First-principles data

When the etch step *NH + HF(g) → F (on 1 Mo) + *NH-H (HF splitting its H-F bond; once the site has reacted with 1 HF) on bare (001) surface of β-Mo₂N (1.44 nm² slab cell) is calculated with r2SCAN+rVV10 (remark: r2SCAN+rVV10's magnetism here may be an artefact; the saddle covers only a later part of the step; the surface is metastable, as it has a lower form), the Bader charge of the reacting Mo atom in the activated complex is 0.71 e, the Bader charge of the reacting N atom in the activated complex is -1.31 e, the Bader charge of the reacting F atom in the activated complex is -0.78 e and the Bader charge of the reacting H atom in the activated complex is 0.75 e.